Relaxed structures from a DFT study of Li on Al's site in GaAl7N8 (Cm)

They can include metastable forms and reference structures, such as a clean host or a free molecule. Learned potentials proposed many of the starting structures, and made any amorphous part.

A periodic cell (Al27Ga4LiN32, charge +3, atomic moments summing to 2 μB), relaxed in r2SCAN with forces of up to 0.19 eV/Å left:
64
Lattice="-5.0094 -6.2314 -5.3961 5.0094 -6.2314 5.3961 -5.0098 -6.2314 5.3975" pbc="T T T"
Al -5.053 -7.839 -2.718
Li -2.783 -5.942 -2.015
N -1.742 -7.616 -1.857
N -4.372 -9.337 -1.844
N -4.722 -6.219 -1.798
Al -2.53 -9.465 -1.65
N -1.803 -6.993 -0.728
Al -5.007 -12.449 0
Ga -0.03 -12.432 -0.006
Ga -5.023 -9.355 0.009
Al 0.016 -9.386 0.017
N -6.952 -9.323 -0.015
N -1.913 -3.084 -0.02
N -1.884 -9.502 0.083
Al -7.489 -10.875 0.914
N -4.399 -10.94 0.921
N 0.64 -10.887 0.92
Al -2.526 -7.993 0.927
N 0.612 -7.841 0.92
N -4.366 -7.745 0.91
N 0.568 -4.645 0.907
N 0.606 -1.589 0.929
Al -2.524 -10.992 0.951
Al -2.609 -4.371 1.043
N -6.871 -10.767 2.631
N -1.933 -14.039 2.681
Al -5.04 -10.875 2.694
N -1.878 -10.9 2.718
Al 0.001 -10.819 2.659
Al -5.006 -7.773 2.709
N -1.896 -7.769 2.662
Al 0.007 -7.762 2.7
N -1.889 -4.652 2.689
Al 0.01 -4.676 2.702
Al -4.838 -13.988 2.767
N -4.296 -12.407 3.534
Al 2.524 -9.319 3.548
Al -2.505 -6.207 3.547
N -4.408 -15.586 3.608
Al -2.509 -15.566 3.631
Al -2.411 -12.449 3.603
Al -2.515 -9.354 3.564
N -4.399 -9.322 3.599
N 0.62 -9.312 3.558
N -4.389 -6.216 3.561
N 0.59 -6.215 3.594
Al 2.49 -6.224 3.583
Ga -4.766 -12.489 5.355
N -1.94 -12.445 5.436
Al -5.026 -9.353 5.368
N -1.963 -9.337 5.393
Ga -0.019 -9.327 5.369
N 3.042 -6.253 5.381
N -1.901 -6.202 5.362
Al -0.047 -12.467 5.459
Al -2.623 -7.746 5.976
Al -2.487 -14.032 6.324
Al -2.523 -10.878 6.319
N 0.615 -10.936 6.311
N 0.557 -7.759 6.347
Al 2.478 -7.76 6.283
N -1.887 -13.97 8.093
N -1.904 -10.858 8.096
Al -0.014 -10.9 8.119

A periodic cell (Al27Ga4LiN32, charge +4), relaxed in HSE06 with forces of up to 0.28 eV/Å left:
64
Lattice="-5.0094 -6.2314 -5.3961 5.0094 -6.2314 5.3961 -5.0098 -6.2314 5.3975" pbc="T T T"
Al -5.084 -7.817 -2.707
N -4.412 -9.37 -1.865
N -4.955 -6.229 -1.798
Al -2.448 -3.082 -1.763
Al -2.615 -9.641 -1.69
Al -7.464 -9.494 -1.744
N -1.914 -6.102 -1.698
Li -3.605 -5.087 -1.151
N -2.003 -6.095 -0.39
N -1.888 -9.363 -0.061
Ga -5.024 -9.382 0.01
N -1.872 -3.104 -0.01
N -6.951 -9.455 0.069
Al -2.498 -7.826 0.8
Al -7.524 -11.037 0.926
N -4.421 -10.977 0.887
Al -2.53 -10.931 0.858
N 0.629 -10.92 0.894
N 0.589 -7.887 0.893
N -4.37 -7.795 0.884
N 0.591 -4.666 0.898
Al -2.461 -4.587 0.917
N 0.594 -1.607 0.923
Al -0.128 -10.906 2.584
N -1.979 -10.845 2.609
N -1.887 -7.792 2.602
Al -4.235 -14.052 2.695
N -2.064 -14.132 2.669
Al -4.777 -10.97 2.703
Al -4.977 -7.817 2.67
Al 0.017 -7.845 2.675
N -1.867 -4.736 2.659
Al 0.009 -4.742 2.671
N -6.923 -11.174 2.994
N 0.665 -9.448 3.533
Al -2.524 -9.338 3.503
N -4.372 -6.267 3.528
Al -2.487 -6.265 3.52
Al 2.515 -6.297 3.538
N -4.366 -15.653 3.577
N -4.181 -12.464 3.56
Al -2.181 -12.443 3.607
N -4.424 -9.367 3.583
N 0.616 -6.284 3.564
Al -4.984 -15.63 5.348
N -1.948 -9.384 5.342
N 3.069 -6.224 5.338
Ga -4.664 -12.512 5.354
Al -5.005 -9.382 5.375
Ga -0.002 -9.365 5.376
N -1.889 -6.286 5.367
Al 0.025 -6.28 5.367
Al -0.135 -12.556 5.451
N -2.002 -12.517 5.497
Al -2.635 -7.821 5.956
N 0.657 -10.993 6.23
Al 2.553 -7.786 6.201
Al -2.522 -14.115 6.321
Al -2.521 -10.915 6.295
N 0.642 -7.797 6.265
Al 0.043 -10.943 8.047
N -1.867 -14.086 8.076
N -1.872 -10.924 8.056
Ga -0.012 -12.465 10.74

A periodic cell (Al27Ga4LiN32, charge +1, net moment 1 μB), relaxed in HSE06 with forces of up to 0.36 eV/Å left:
64
Lattice="-5.0094 -6.2314 -5.3961 5.0094 -6.2314 5.3961 -5.0098 -6.2314 5.3975" pbc="T T T"
Al -5.022 -7.772 -2.676
Li -2.735 -5.98 -1.948
N -4.384 -9.341 -1.844
N -4.62 -6.22 -1.8
Al -2.519 -9.391 -1.653
N -1.705 -6.96 -0.595
Al -5.015 -12.455 -0.001
Ga -0.035 -12.433 0
Ga -5.027 -9.355 0.002
Al 0 -9.38 0.021
N -6.959 -9.326 -0.02
N -1.923 -3.09 -0.022
N -1.899 -9.523 0.088
Al -7.5 -10.872 0.925
N -4.412 -10.945 0.908
N 0.629 -10.889 0.923
Al -2.521 -7.958 0.862
N -4.383 -7.758 0.911
N 0.62 -7.833 0.911
N 0.554 -4.663 0.892
N 0.603 -1.59 0.923
Al -2.535 -10.988 0.959
Al -2.607 -4.397 1.024
N -6.858 -10.771 2.631
N -1.908 -7.763 2.644
N -1.921 -14.053 2.675
Al -5.023 -10.883 2.694
N -1.892 -10.873 2.704
Al -0.003 -10.896 2.7
Al -5.019 -7.773 2.693
Al 0.003 -7.775 2.679
N -1.896 -4.661 2.678
Al 0.011 -4.668 2.691
Al -4.882 -13.954 2.799
N -4.24 -12.391 3.526
Al -2.523 -9.348 3.54
Al 2.516 -9.328 3.541
Al -2.514 -6.213 3.536
N -4.404 -15.59 3.605
Al -2.513 -15.558 3.618
N -6.67 -13.884 3.588
Al -2.359 -12.441 3.607
N -4.408 -9.31 3.601
N 0.61 -9.32 3.558
N -4.402 -6.214 3.558
N 0.579 -6.22 3.591
Al 2.483 -6.212 3.589
Ga -4.899 -12.497 5.3
Al -0.012 -12.474 5.379
Al -5.029 -9.355 5.374
N -1.971 -9.339 5.388
Ga -0.023 -9.331 5.37
N 3.035 -6.263 5.391
N -1.914 -6.207 5.356
N -1.916 -12.446 5.451
Al -2.625 -7.752 5.986
Al -2.496 -14.015 6.312
Al -2.538 -10.902 6.307
N 0.612 -10.934 6.312
Al 2.468 -7.769 6.304
N 0.543 -7.762 6.355
N -1.903 -13.966 8.098
Al -0.027 -10.891 8.111
N -1.922 -10.843 8.098

A periodic cell (Al27Ga4LiN32, charge -2), relaxed in HSE06:
64
Lattice="-5.0094 -6.2314 -5.3961 5.0094 -6.2314 5.3961 -5.0098 -6.2314 5.3975" pbc="T T T"
Ga -5.004 -6.23 -5.39
Al -4.995 -7.767 -2.68
N -4.385 -9.349 -1.834
Al -2.475 -9.32 -1.814
N -4.575 -6.23 -1.794
Li -2.524 -6.233 -1.802
Al -2.474 -3.14 -1.815
Al -5.011 -12.461 0.006
N -1.95 -12.462 0.003
N -6.965 -9.331 -0.017
Ga -5.017 -9.344 0
N -1.901 -9.347 0.005
Al -4.992 -6.23 -0.016
Ga -0.045 -6.23 -0.014
N -1.901 -3.113 0.005
N -1.926 -6.23 0.123
Al -7.497 -10.899 0.933
N -4.386 -10.936 0.909
Al -2.5 -10.894 0.903
N 0.613 -10.873 0.918
N -4.4 -7.764 0.933
Al -2.492 -7.771 0.901
N 0.621 -7.825 0.926
Al -2.492 -4.69 0.901
N 0.621 -4.635 0.926
N 0.613 -1.587 0.917
N -6.866 -14.126 2.637
N -6.864 -10.795 2.635
Al -5.038 -14.014 2.701
N -1.911 -14.04 2.686
Al -5.037 -10.909 2.701
N -1.91 -10.883 2.686
Al 0.015 -10.924 2.716
Al -5.013 -7.792 2.706
N -1.899 -7.803 2.721
Al -0.001 -7.796 2.699
N -1.899 -4.657 2.721
Al -0.001 -4.665 2.699
N -4.41 -15.582 3.606
Al -2.516 -15.571 3.591
N -4.363 -12.461 3.559
Al -2.445 -12.461 3.599
Al -2.515 -9.352 3.591
N -4.409 -9.341 3.606
N 0.625 -9.342 3.563
N -4.382 -6.23 3.561
Al -2.481 -6.23 3.596
N 0.588 -6.23 3.596
Al 2.495 -6.23 3.599
Al -5.004 -15.576 5.402
N -1.914 -12.462 5.426
N -1.956 -9.36 5.38
Al -5.004 -9.347 5.402
Ga -0.007 -9.348 5.396
N -1.904 -6.23 5.396
Al -2.5 -14.015 6.312
Al -2.5 -10.908 6.312
N 0.609 -10.927 6.329
Al -2.488 -7.793 6.329
N 0.623 -7.755 6.305
Al 2.509 -7.798 6.299
N -1.902 -13.997 8.112
N -1.902 -10.926 8.112
Al -0.003 -10.899 8.103

A periodic cell (Al27Ga4LiN32, charge -1, net moment 1 μB), relaxed in HSE06:
64
Lattice="-5.0094 -6.2314 -5.3961 5.0094 -6.2314 5.3961 -5.0098 -6.2314 5.3975" pbc="T T T"
Al -4.995 -7.841 -2.722
N -4.381 -9.359 -1.83
Al -2.472 -9.331 -1.811
N -4.65 -6.23 -1.79
Li -2.298 -6.231 -1.811
Al -2.471 -3.129 -1.811
Al -5.007 -12.461 0.007
N -1.947 -12.462 0.002
Ga -5.018 -9.352 0.003
N -1.898 -9.35 0.008
N -6.964 -9.331 -0.015
Ga -0.053 -6.23 -0.005
N -1.898 -3.11 0.008
Al -4.999 -6.23 0.07
N -1.952 -6.23 0.115
Al -7.495 -10.9 0.922
N -4.384 -10.936 0.916
Al -2.497 -10.9 0.9
N 0.616 -10.87 0.907
N -4.399 -7.772 0.937
Al -2.493 -7.78 0.907
N 0.619 -7.818 0.924
Al -2.493 -4.68 0.907
N 0.619 -4.643 0.924
N 0.616 -1.59 0.907
N -6.882 -14.122 2.639
N -6.882 -10.801 2.639
Al -5.041 -14.019 2.697
N -1.892 -14.021 2.697
Al -5.041 -10.904 2.697
N -1.892 -10.902 2.697
Al 0.014 -10.851 2.674
Al -5.01 -7.795 2.715
N -1.896 -7.807 2.719
Al 0.001 -7.784 2.701
N -1.896 -4.653 2.719
Al 0.001 -4.677 2.701
N -4.407 -15.574 3.601
Al -2.511 -15.571 3.596
N -4.388 -12.462 3.56
Al -2.492 -12.462 3.601
Al -2.511 -9.352 3.596
N -4.407 -9.35 3.6
N 0.629 -9.333 3.566
N -4.378 -6.23 3.559
Al -2.477 -6.23 3.594
N 0.592 -6.23 3.6
Al 2.497 -6.23 3.598
Al -5.001 -15.568 5.394
N -1.901 -12.461 5.41
Al -5.001 -9.356 5.394
N -1.954 -9.361 5.381
Ga -0.009 -9.34 5.399
Ga -5.006 -6.23 5.393
N -1.901 -6.23 5.394
Al -2.499 -14.021 6.313
Al -2.5 -10.902 6.314
N 0.61 -10.92 6.334
Al -2.485 -7.792 6.318
N 0.625 -7.755 6.312
Al 2.512 -7.792 6.296
N -1.898 -13.997 8.11
N -1.898 -10.926 8.109
Al 0 -10.897 8.111

A periodic cell (Al27Ga4LiN32, net moment 2 μB), relaxed in HSE06 with forces of up to 0.17 eV/Å left:
64
Lattice="-5.0094 -6.2314 -5.3961 5.0094 -6.2314 5.3961 -5.0098 -6.2314 5.3975" pbc="T T T"
Al -5.013 -7.838 -2.727
Al -2.5 -9.354 -1.775
N -4.386 -9.348 -1.828
N -4.618 -6.23 -1.802
Al -2.498 -3.109 -1.779
Li -2.409 -6.229 -1.712
N -6.965 -9.336 -0.011
Ga -5.019 -9.347 0.007
N -1.9 -9.345 0.011
Ga -0.053 -6.23 0.01
N -1.9 -3.115 0.01
Al -4.991 -6.23 0.067
N -1.951 -6.231 0.125
Al -7.52 -10.906 0.871
N -4.387 -10.937 0.913
Al -2.497 -10.901 0.899
N 0.609 -10.872 0.905
N -4.401 -7.772 0.938
Al -2.497 -7.779 0.92
N 0.618 -7.819 0.926
Al -2.497 -4.681 0.918
N 0.618 -4.641 0.926
N 0.609 -1.588 0.905
N -6.863 -14.138 2.608
N -6.865 -10.79 2.61
Al -4.979 -14.008 2.696
N -1.901 -14.021 2.697
Al -4.984 -10.915 2.696
N -1.9 -10.902 2.697
Al -0.001 -10.854 2.669
Al -5.005 -7.795 2.713
N -1.895 -7.807 2.724
Al 0.001 -7.786 2.702
N -1.896 -4.654 2.723
Al 0 -4.673 2.702
N -4.412 -15.569 3.598
Al -2.51 -15.574 3.594
N -4.383 -12.461 3.571
Al -2.481 -12.461 3.607
N -4.412 -9.355 3.599
Al -2.51 -9.349 3.594
N 0.624 -9.343 3.568
N -4.384 -6.23 3.558
Al -2.483 -6.23 3.585
N 0.591 -6.229 3.597
Al 2.49 -6.23 3.598
Al -5.004 -15.563 5.395
N -1.895 -12.462 5.413
Al -5.005 -9.36 5.394
N -1.955 -9.355 5.387
Ga -0.009 -9.345 5.402
N -1.902 -6.229 5.388
Al 0.005 -6.23 5.396
N 3.055 -6.23 5.392
Al -2.504 -14.022 6.308
Al -2.504 -10.902 6.308
N 0.609 -10.92 6.334
Al -2.512 -7.784 6.264
N 0.623 -7.755 6.308
Al 2.513 -7.79 6.293
N -1.897 -14.011 8.105
N -1.897 -10.91 8.105
Al 0.005 -10.897 8.109
Ga -0.009 -12.461 10.782

A periodic cell (Al27Ga4LiN32, charge +2), relaxed in HSE06 with forces of up to 0.51 eV/Å left:
64
Lattice="-5.0094 -6.2314 -5.3961 5.0094 -6.2314 5.3961 -5.0098 -6.2314 5.3975" pbc="T T T"
Al -5.035 -7.774 -2.68
Li -2.772 -5.949 -1.981
N -4.391 -9.335 -1.844
N -4.614 -6.226 -1.794
Al -2.552 -9.464 -1.633
N -1.629 -7.051 -0.617
Ga -0.037 -12.426 -0.003
Ga -5.041 -9.35 0.004
Al 0.003 -9.39 0.032
N -6.971 -9.324 -0.008
N -1.923 -3.092 -0.025
Al -0.026 -3.12 -0.027
N -1.905 -9.524 0.094
Al -7.499 -10.88 0.926
N -4.416 -10.941 0.902
N 0.633 -10.889 0.926
Al -2.553 -8.002 0.917
N -4.39 -7.75 0.912
N 0.594 -7.824 0.902
N 0.564 -4.641 0.901
N 0.596 -1.587 0.923
Al -2.541 -10.999 0.961
Al -2.634 -4.338 1.065
N -6.857 -10.792 2.639
N -1.939 -14.053 2.671
Al -5.022 -10.869 2.687
N -1.888 -10.876 2.697
Al -0.003 -10.895 2.699
Al -5.026 -7.767 2.701
N -1.914 -7.766 2.656
Al -0.005 -7.772 2.684
Al 0.002 -4.667 2.692
N -1.904 -4.645 2.692
Al -4.78 -13.941 2.759
N -4.231 -12.374 3.518
Al -2.523 -9.362 3.541
N 0.61 -9.32 3.548
Al 2.513 -9.335 3.539
Al -2.518 -6.203 3.531
N -4.429 -15.573 3.606
Al -2.517 -15.553 3.635
Al -2.346 -12.435 3.603
N -4.408 -9.306 3.601
N -4.403 -6.208 3.557
N 0.574 -6.217 3.584
Al 2.476 -6.227 3.583
N -6.602 -13.911 3.68
Ga -4.799 -12.459 5.31
Al -0.026 -12.468 5.386
N -1.967 -9.344 5.379
Ga -0.024 -9.327 5.357
N 3.037 -6.256 5.38
N -1.915 -6.208 5.351
Al -0.009 -6.22 5.385
N -1.932 -12.444 5.452
Al -2.655 -7.759 5.904
Al -2.502 -14.016 6.317
Al -2.528 -10.89 6.313
N 0.603 -10.928 6.315
N 0.56 -7.757 6.331
Al 2.483 -7.759 6.282
N -1.909 -13.976 8.095
N -1.927 -10.856 8.101
Al -0.038 -10.891 8.113

A periodic cell (Al27Ga4LiN32, charge +3, net moment 1 μB), relaxed in HSE06 with forces of up to 0.17 eV/Å left:
64
Lattice="-5.0094 -6.2314 -5.3961 5.0094 -6.2314 5.3961 -5.0098 -6.2314 5.3975" pbc="T T T"
Al -5.058 -7.781 -2.69
Li -2.885 -5.849 -1.973
Al -2.492 -3.11 -1.858
Al -7.513 -9.35 -1.752
N -4.407 -9.335 -1.837
N -1.687 -7.621 -1.789
N -4.699 -6.223 -1.793
Al -2.595 -9.548 -1.624
N -1.752 -7.047 -0.773
Ga -0.028 -12.422 -0.005
Ga -5.05 -9.356 0.014
Al 0.011 -9.39 0.029
N -6.969 -9.333 -0.004
N -1.913 -3.105 -0.031
N -1.904 -9.488 0.077
Al -7.503 -10.886 0.932
N -4.41 -10.935 0.904
N 0.627 -10.888 0.926
N 0.588 -7.827 0.906
N -4.401 -7.749 0.915
N 0.591 -4.619 0.918
N 0.59 -1.58 0.928
Al -2.539 -10.994 0.955
Al -2.593 -8.053 0.996
Al -2.637 -4.346 1.062
N -6.858 -10.802 2.643
N -1.985 -14.061 2.662
Al -4.58 -13.97 2.714
Al -5.026 -10.875 2.69
N -1.903 -10.853 2.689
Al -0.028 -10.875 2.687
Al -5.027 -7.769 2.716
N -1.909 -7.772 2.678
Al -0.001 -7.775 2.695
N -1.905 -4.655 2.689
Al -0.007 -4.671 2.692
N -4.239 -12.384 3.528
N 0.615 -9.326 3.547
Al -2.517 -6.207 3.544
N -4.425 -15.576 3.608
Al -2.305 -12.421 3.591
Al -2.529 -9.362 3.573
N -4.409 -9.312 3.604
N -4.398 -6.212 3.562
N 0.577 -6.214 3.58
Al 2.477 -6.244 3.582
Ga -0.015 -9.325 5.349
Al -0.049 -12.465 5.401
Ga -4.56 -12.447 5.357
Al -5.028 -9.348 5.372
N -1.953 -9.33 5.394
N -1.911 -6.204 5.358
Al -0.005 -6.214 5.382
N 3.051 -6.239 5.371
N -1.979 -12.443 5.465
Al -2.65 -7.748 5.934
Al 2.511 -7.762 6.24
Al -2.491 -14.046 6.336
Al -2.503 -10.855 6.337
N 0.595 -10.926 6.311
N 0.594 -7.757 6.294
N -1.904 -13.985 8.101
N -1.912 -10.873 8.112
Al -0.025 -10.901 8.116

A periodic cell (Al27Ga4LiN32, charge +4), relaxed in DD-RSH-CAM with forces of up to 0.34 eV/Å left:
64
Lattice="-5.0094 -6.2314 -5.3961 5.0094 -6.2314 5.3961 -5.0098 -6.2314 5.3975" pbc="T T T"
Al -5.085 -7.818 -2.709
N -4.415 -9.373 -1.867
N -4.965 -6.232 -1.797
Al -2.453 -3.085 -1.759
Al -2.623 -9.656 -1.685
Al -7.463 -9.497 -1.747
N -1.896 -6.077 -1.681
Li -3.615 -5.092 -1.151
N -2.003 -6.075 -0.386
N -1.892 -9.363 -0.062
Ga -5.025 -9.386 0.011
N -1.873 -3.1 -0.009
N -6.953 -9.454 0.065
Al -2.506 -7.833 0.804
Al -7.529 -11.033 0.918
N -4.416 -10.979 0.889
Al -2.528 -10.934 0.861
N 0.628 -10.919 0.894
N 0.593 -7.891 0.893
N -4.374 -7.795 0.884
N 0.595 -4.664 0.899
Al -2.468 -4.582 0.914
N 0.592 -1.608 0.919
Al -0.128 -10.907 2.584
N -1.975 -10.844 2.608
N -1.886 -7.794 2.602
Al -4.22 -14.052 2.692
N -2.068 -14.132 2.67
Al -4.771 -10.972 2.704
Al -4.978 -7.819 2.672
Al 0.017 -7.847 2.672
N -1.867 -4.738 2.653
Al 0.007 -4.743 2.667
N -6.923 -11.163 3.012
N 0.663 -9.449 3.534
Al -2.522 -9.342 3.503
N -4.369 -6.267 3.524
Al -2.485 -6.265 3.514
Al 2.514 -6.3 3.536
N -4.36 -15.653 3.576
N -4.172 -12.466 3.556
Al -2.175 -12.441 3.608
N -4.42 -9.368 3.583
N 0.615 -6.285 3.562
Al -4.983 -15.628 5.346
N -1.95 -9.383 5.342
N 3.065 -6.224 5.335
Ga -4.657 -12.512 5.353
Al -5.007 -9.386 5.375
Ga -0.003 -9.362 5.379
N -1.892 -6.285 5.366
Al 0.026 -6.28 5.368
Al -0.138 -12.556 5.453
N -2.003 -12.517 5.498
Al -2.644 -7.821 5.941
N 0.653 -10.993 6.23
Al 2.556 -7.783 6.2
Al -2.521 -14.116 6.325
Al -2.52 -10.914 6.297
N 0.65 -7.793 6.264
Al 0.042 -10.943 8.048
N -1.868 -14.091 8.08
N -1.873 -10.926 8.059
Ga -0.014 -12.464 10.737

A periodic cell (Al27Ga4LiN32, charge +1, net moment 1 μB), relaxed in DD-RSH-CAM with forces of up to 0.41 eV/Å left:
64
Lattice="-5.0094 -6.2314 -5.3961 5.0094 -6.2314 5.3961 -5.0098 -6.2314 5.3975" pbc="T T T"
Al -5.02 -7.771 -2.677
Li -2.729 -5.985 -1.945
N -4.381 -9.34 -1.846
N -4.622 -6.219 -1.8
Al -2.517 -9.395 -1.647
N -1.696 -6.974 -0.592
Al -5.016 -12.455 0
Ga -0.035 -12.43 -0.002
Ga -5.026 -9.355 0.002
Al 0 -9.379 0.024
N -6.959 -9.325 -0.017
N -1.925 -3.086 -0.02
N -1.901 -9.527 0.091
Al -7.503 -10.871 0.925
N -4.413 -10.948 0.909
N 0.628 -10.887 0.925
Al -2.521 -7.962 0.859
N -4.383 -7.755 0.911
N 0.625 -7.836 0.915
N 0.556 -4.662 0.893
N 0.601 -1.591 0.919
Al -2.537 -10.988 0.958
Al -2.617 -4.373 1.039
N -6.858 -10.768 2.629
N -1.909 -7.766 2.642
N -1.92 -14.053 2.676
Al -5.026 -10.885 2.693
N -1.893 -10.876 2.701
Al -0.004 -10.897 2.701
Al -5.019 -7.772 2.693
Al 0.003 -7.777 2.679
N -1.896 -4.654 2.68
Al 0.012 -4.667 2.69
Al -4.879 -13.955 2.804
N -4.239 -12.392 3.524
Al -2.525 -9.353 3.535
Al 2.516 -9.328 3.54
Al -2.513 -6.211 3.529
N -4.4 -15.591 3.607
Al -2.511 -15.554 3.625
N -6.662 -13.895 3.597
Al -2.361 -12.44 3.607
N -4.409 -9.311 3.599
N 0.609 -9.32 3.555
N -4.4 -6.214 3.554
N 0.577 -6.22 3.59
Al 2.482 -6.214 3.59
Ga -4.891 -12.504 5.299
Al -0.012 -12.472 5.379
Al -5.03 -9.358 5.374
N -1.974 -9.34 5.381
Ga -0.024 -9.327 5.369
N 3.033 -6.261 5.391
N -1.917 -6.208 5.352
N -1.917 -12.446 5.451
Al -2.636 -7.754 5.958
Al -2.495 -14.015 6.315
Al -2.537 -10.9 6.307
N 0.61 -10.93 6.315
Al 2.469 -7.762 6.306
N 0.545 -7.758 6.358
N -1.902 -13.966 8.1
Al -0.028 -10.891 8.114
N -1.922 -10.845 8.099

A periodic cell (Al27Ga4LiN32, charge -2), relaxed in DD-RSH-CAM:
64
Lattice="-5.0094 -6.2314 -5.3961 5.0094 -6.2314 5.3961 -5.0098 -6.2314 5.3975" pbc="T T T"
Ga -5.002 -6.23 -5.389
Al -4.998 -7.767 -2.68
N -4.383 -9.348 -1.837
Al -2.473 -9.323 -1.816
N -4.582 -6.23 -1.794
Li -2.523 -6.234 -1.801
Al -2.473 -3.137 -1.817
N -6.914 -12.462 0.003
Al -5.01 -12.461 0.006
N -1.951 -12.462 0.003
N -6.966 -9.329 -0.018
Ga -5.015 -9.342 -0.001
N -1.902 -9.346 0.005
Al 0.006 -9.346 0.006
Al -4.995 -6.23 -0.016
Ga -0.043 -6.23 -0.011
N -1.902 -3.114 0.005
Al 0.006 -3.114 0.006
N -1.925 -6.231 0.129
Al -7.497 -10.895 0.933
N -4.386 -10.937 0.908
Al -2.501 -10.894 0.902
N 0.614 -10.872 0.92
N -4.4 -7.761 0.933
Al -2.492 -7.769 0.904
N 0.621 -7.828 0.927
Al -2.492 -4.691 0.904
N 0.621 -4.632 0.927
N 0.614 -1.589 0.92
N -6.863 -14.132 2.634
N -6.862 -10.79 2.632
Al -5.038 -14.016 2.699
N -1.914 -14.04 2.686
Al -5.037 -10.906 2.699
N -1.913 -10.883 2.686
Al 0.012 -10.925 2.717
Al -5.011 -7.79 2.705
N -1.898 -7.803 2.724
Al 0.001 -7.797 2.7
N -1.898 -4.657 2.723
Al 0 -4.663 2.7
N -4.409 -15.584 3.607
Al -2.516 -15.571 3.591
N -4.367 -12.461 3.556
Al -2.449 -12.461 3.597
Al -2.515 -9.352 3.592
N -4.409 -9.339 3.607
N 0.627 -9.344 3.56
N -4.38 -6.23 3.561
Al -2.479 -6.23 3.598
N 0.59 -6.23 3.595
Al 2.497 -6.23 3.598
N -1.919 -12.462 5.424
N -1.957 -9.362 5.379
Ga -0.005 -9.349 5.396
Al -2.501 -14.015 6.311
Al -2.501 -10.908 6.311
N 0.61 -10.93 6.329
Al -2.488 -7.796 6.329
N 0.623 -7.754 6.304
Al 2.508 -7.797 6.298
N -1.901 -13.995 8.11
N -1.901 -10.927 8.11
Al -0.002 -10.901 8.102

A periodic cell (Al27Ga4LiN32, charge -1, net moment 1 μB), relaxed in DD-RSH-CAM:
64
Lattice="-5.0094 -6.2314 -5.3961 5.0094 -6.2314 5.3961 -5.0098 -6.2314 5.3975" pbc="T T T"
Al -5.003 -7.848 -2.726
N -4.379 -9.358 -1.833
Al -2.469 -9.331 -1.814
N -4.667 -6.23 -1.79
Li -2.283 -6.231 -1.811
Al -2.469 -3.129 -1.813
Al -5.007 -12.461 0.008
N -1.948 -12.461 0.001
Ga -5.016 -9.35 0.003
N -6.965 -9.33 -0.016
N -1.898 -9.35 0.008
Ga -0.049 -6.23 -0.001
N -1.898 -3.11 0.008
Al -5.007 -6.23 0.079
N -1.949 -6.23 0.121
Al -7.493 -10.897 0.923
N -4.384 -10.937 0.915
Al -2.499 -10.9 0.898
N 0.617 -10.868 0.91
N -4.399 -7.769 0.939
Al -2.491 -7.777 0.909
N 0.62 -7.822 0.927
Al -2.491 -4.683 0.908
N 0.62 -4.638 0.927
N 0.616 -1.592 0.91
N -6.877 -14.127 2.636
N -6.877 -10.795 2.635
Al -5.039 -14.021 2.695
N -1.895 -14.022 2.696
Al -5.039 -10.903 2.695
N -1.895 -10.901 2.696
Al 0.006 -10.843 2.67
Al -5.009 -7.794 2.716
N -1.896 -7.808 2.721
Al 0.002 -7.784 2.701
N -1.896 -4.652 2.721
Al 0.002 -4.677 2.702
N -4.407 -15.575 3.601
Al -2.513 -15.572 3.597
N -4.388 -12.462 3.558
Al -2.496 -12.462 3.599
Al -2.513 -9.351 3.597
N -4.407 -9.348 3.601
N 0.63 -9.334 3.563
N -4.376 -6.23 3.559
Al -2.476 -6.23 3.595
N 0.593 -6.231 3.6
Al 2.498 -6.23 3.597
Al -5.001 -15.568 5.394
N -1.905 -12.461 5.41
Al -5.001 -9.355 5.394
N -1.955 -9.361 5.38
Ga -0.007 -9.342 5.399
Ga -5.004 -6.23 5.394
N -1.902 -6.23 5.396
Al -2.501 -14.022 6.313
Al -2.502 -10.901 6.313
N 0.611 -10.923 6.335
Al -2.484 -7.794 6.319
N 0.625 -7.754 6.311
Al 2.51 -7.792 6.295
N -1.897 -13.995 8.109
N -1.897 -10.928 8.108
Al 0.001 -10.898 8.112

A periodic cell (Al27Ga4LiN32, charge +2), relaxed in DD-RSH-CAM with forces of up to 0.16 eV/Å left:
64
Lattice="-5.0094 -6.2314 -5.3961 5.0094 -6.2314 5.3961 -5.0098 -6.2314 5.3975" pbc="T T T"
Al -5.035 -7.775 -2.681
Li -2.777 -5.935 -1.973
N -4.388 -9.332 -1.841
N -4.623 -6.225 -1.793
N -1.584 -7.685 -1.702
Al -2.55 -9.465 -1.631
N -1.622 -7.067 -0.623
Al -5.019 -12.448 -0.01
Ga -0.04 -12.425 -0.004
Ga -5.04 -9.352 0.007
Al 0.007 -9.395 0.038
N -6.968 -9.324 -0.01
N -1.928 -3.091 -0.025
Al -0.03 -3.121 -0.024
N -1.905 -9.529 0.096
Al -7.502 -10.876 0.926
N -4.416 -10.941 0.903
N 0.632 -10.895 0.928
Al -2.55 -8.005 0.915
N -4.385 -7.752 0.909
N 0.602 -7.826 0.902
N 0.564 -4.641 0.9
N 0.591 -1.585 0.92
Al -2.542 -11 0.961
Al -2.644 -4.329 1.073
N -6.854 -10.785 2.637
N -1.94 -14.052 2.673
Al -5.021 -10.872 2.684
N -1.889 -10.878 2.697
Al -0.007 -10.894 2.698
Al -5.022 -7.768 2.695
N -1.91 -7.765 2.656
Al 0 -7.777 2.68
Al 0.006 -4.66 2.69
N -1.901 -4.644 2.691
Al -4.778 -13.943 2.759
N -4.232 -12.378 3.516
Al -2.526 -9.365 3.537
N 0.61 -9.322 3.55
Al 2.512 -9.331 3.536
Al -2.52 -6.2 3.527
N -4.425 -15.575 3.608
Al -2.515 -15.554 3.637
Al -2.35 -12.433 3.603
N -4.41 -9.306 3.602
N -4.405 -6.211 3.557
N 0.569 -6.217 3.581
Al 2.472 -6.227 3.582
Ga -4.789 -12.463 5.309
N -1.919 -6.209 5.35
Al -0.026 -12.47 5.389
N -1.97 -9.342 5.373
Ga -0.027 -9.323 5.357
N 3.034 -6.255 5.377
N -1.934 -12.442 5.453
Al -2.664 -7.76 5.896
Al -2.498 -14.019 6.319
Al -2.53 -10.885 6.315
N 0.598 -10.923 6.313
N 0.562 -7.755 6.33
Al 2.484 -7.756 6.283
N -1.905 -13.973 8.097
N -1.921 -10.856 8.103
Al -0.033 -10.894 8.113
